Simulation summary

When undoped MgTiO3 (R-3) is measured, the band gap is 3.7 eV (298 K).
Q: What does r2SCAN give for Ir substituting for Ti in geikielite (MgTiO3) [R-3] (1 in 8)?
A: The calculated max. energy gap near EF is 1.720 eV and the calculated E_LUMO − E_HOMO is 0.353 eV.

Q: What does r2SCAN+rVV10 give for a K atom occupying a Ba lattice site (site 1 of 2) in six-layer hexagonal barium ruthenate (sublattice concentration 1/6)?
A: The ΔE_sub is 3.22 eV.